Simulation summary

a 2-atom Ti cluster on a free monolayer of MoS2, with one top S in 16 missing, lowest form found, unreacted with the surface
functional: DFT (PBEsol)
remark: the same calculation in r2SCAN+rVV10 missed its lab check; rests on an intact structure that is metastable against reacting with the surface; the flat form isn't level
energy per atom relative to the bulk metal: 0.98 eV
binding energy per atom against free atoms (positive if bound): 4.84 eV

Ir_6 cluster adsorbed on Ti(0001), putative global minimum, unreacted with the surface
functional: DFT (PBEsol)
remark: the same calculation in r2SCAN+rVV10 missed its lab check; the program warned about an electronic state; the slab's magnetism may be an artefact
energy per atom relative to the bulk metal: -0.81 eV
binding energy per atom against free atoms (positive if bound): 9.18 eV
energy to split into adsorbed clusters of 4 and 2 atoms: 0.13 eV
energy to split into adsorbed clusters of 3 and 3 atoms: 0.13 eV